r2SCAN+U run on Ba2MnO4 in I4/mmm, No. 139 finished: V/N = 14.6 Å3/atom
DFT-r2SCAN run on Na2CaAu2 in P42/mnm, No. 136 finished: computed bandgap = 0.00 eV
G0W0 with spin-orbit coupling run on chalcopyrite zinc germanium dinitride finished: computed bandgap = 3.21 eV [lab value: ZnGeN2 (Pna21): band gap 3.2 eV]
DFT-r2SCAN run on CdCr2Te4 in Fd-3m finished: B0 = 54 GPa
DFT-r2SCAN run on AlBS3 in C2/m, No. 12 finished: 1/α at 30.4 nm (TDDFT) = 287.0 nm, 1/α at 58.4 nm (TDDFT) = 19.8 nm, reflectance at a wavelength of 30.4 nm from time-dependent density functional theory = 0.21 %, reflectance at a wavelength of 58.4 nm from time-dependent density functional theory = 8.7 %
r2SCAN+U run on lithium nickelate in I-4m2, No. 119 finished: net magnetic moment μ = 0.00 μB/atom
DFT-r2SCAN run on Co3Ni2Pt3Cu in C2 finished: V/N = 12.6 Å3/atom
DFT-r2SCAN run on LaV3O9 (1 1 1) surface in P21/m, No. 11 finished: surface energy = 0.44 J/m2
DFT-r2SCAN run on BaMgSnWO6 in R3m, No. 160 finished: formation enthalpy = -2.49 eV atom⁻¹
DFT-r2SCAN run on Mg2Cd4Ge2Te3Se5 in P3m1, No. 156 finished: modulus of rigidity (G) = 17 GPa, Young's modulus of elasticity = 46 GPa
strained cells' stresses (r2SCAN+U) run on AgCu3O2 in Cmce, temperature: 600, bands: hse06, carriers: holes, doping: 19 finished: longitudinal modulus CL as entered in AMSET = 100 GPa
DFT-r2SCAN run on Ru2HfGa in Fm-3m, No. 225 finished: B0 = 214 GPa